Computed values

Calculations on LaCaPO in R-3m with DFT (r2SCAN) (remark: doubtful) yield a hole mass (harmonic mean over directions) of 2.360 m_e.
With GLLB-SC, we obtain for B2SbAs in No. 8 (uniaxial [100] strain of +3%) a hole mass (harmonic mean over directions) of 0.281 m_e.
Calculations on RbK4CuAs2 in No. 166 with DFT (r2SCAN) (remark: doubtful) yield a hole mass (harmonic mean over directions) of 1.135 m_e.
With TASK, we obtain for MgCN2 in P63/mmc a hole mass (harmonic mean over directions) of 1.297 m_e.
Calculations on C6F6 in No. 14 with rev-vdW-DF2 (remark: doubtful) yield a hole mass (harmonic mean over directions) of 3.969 m_e.
Calculations on SrB2O4 in No. 66 with r²SCAN-L yield a hole mass (harmonic mean over directions) of 2.306 m_e and a median energy of the optical transitions of 13.62 eV.
With DFT (r2SCAN), we obtain for NaInTiF6 in No. 149 a hole mass (harmonic mean over directions) of 1.605 m_e.
Calculations on Sc2Ga4AlInO12 in No. 5 (uniaxial [100] strain of +1%) with DFT (r2SCAN) (remark: doubtful) yield a hole mass (harmonic mean over directions) of 2.365 m_e.
Calculations on C4H9PO4Se in Pc with r²SCAN+D3(BJ)-ATM yield a hole mass (harmonic mean over directions) of 1.504 m_e.
With DFT (r2SCAN), we obtain for BaCu3InS4 in No. 40 a hole mass (harmonic mean over directions) of 0.952 m_e and a median energy of the optical transitions of 5.242 eV.
Calculations on Ca2TiO4 in No. 91 (uniaxial [001] strain of +1%) with DFT (PBEsol) yield a hole mass (harmonic mean over directions) of 1.956 m_e, an energy relative to the unstrained cell of 0.089 meV/atom and a uniaxial stress, positive in tension of 0.405 GPa.
With rev-vdW-DF2, we obtain for PbZnSSe in No. 160 (at a pressure of 1 GPa) a hole mass (harmonic mean over directions) of 0.401 m_e.
With DFT (LDA), we obtain for SbGaBr6 in R-3 a hole mass (harmonic mean over directions) of 1.070 m_e.
With DFT (PBEsol), we obtain for Ga2Al2NAs3 in No. 115 a hole mass (harmonic mean over directions) of 0.143 m_e.
Calculations on YHCl2 in P63/mmc (-0.5% uniaxial strain along [1-100]) with GLLB-SC yield a hole mass (harmonic mean over directions) of 3.021 m_e.
With DFT (PBEsol), we obtain for kiddcreekite Cu6SnWS8 a hole mass (harmonic mean over directions) of 0.352 m_e.
Calculations on C10H10O4Te2 in No. 2 (at a pressure of 1.5 GPa) with SG4 yield a hole mass (harmonic mean over directions) of 1.040 m_e.
With rev-vdW-DF2, we obtain for S in No. 63 (remark: doubtful) a hole mass (harmonic mean over directions) of 0.594 m_e.
With r²SCAN+D3(BJ), we obtain for C4H5NO3 in No. 19 (at a pressure of 1 GPa) (remark: doubtful) a hole mass (harmonic mean over directions) of 5.563 m_e.
Calculations on BaNiO3 in P63mc (+2% biaxial strain in the (10-10) plane, other dimensions held) with DFT (PBEsol) yield a hole mass (harmonic mean over directions) of 2.166 m_e, an energy relative to the unstrained cell of 5.199 meV/atom and a mean in-plane stress, positive in tension of 3.489 GPa.
Calculations on C4H12Br2CuN20 in No. 104 with rVV10 yield a hole mass (harmonic mean over directions) of 1.107 m_e.
With optPBE-vdW, we obtain for Br3F in No. 36 (at a pressure of 4 GPa) a hole mass (harmonic mean over directions) of 1.537 m_e.
Calculations on Mg2CdSn3O6 in No. 8 (shear strain of +6.75% between the [100] and [010] directions) with r²SCAN+D3(BJ) yield a hole mass (harmonic mean over directions) of 0.895 m_e, an energy relative to the unstrained cell of 1.979 meV/atom and a shear stress of 0.577 GPa.
Calculations on W2MoSe6 in P-6m2 with r²SCAN+D3(BJ) yield a hole mass (harmonic mean over directions) of 0.910 m_e.